Compound & Case & Functional & Isotropic ¹³C hyperfine coupling constant [MHz] & ¹³C anisotropic hyperfine parameter b (A∥ = a + 2b) [MHz] & Site spin magnetisation (Voronoi-cell integration) [electrons] & l = 0 projected spin population in the atom's PAW sphere [electrons] & p-orbital spin population in the atom's PAW sphere [electrons] \\
\hline
4H-SiC & silicon-on-carbon antisite neighboring a vanadium dopant on a silicon site, 4H polytype, charge -1, spin 1, on the quasi-cubic site of C and the quasi-cubic site of Si, about C3v symmetry, nucleus: C with 4 Si at 1.87 to 1.89 Å, 3.99 Å from the atom with the most spin, mean of 6 alike & HSE & 4.00 & 0.50 & 0.007 & 0.001 & 0.003 \\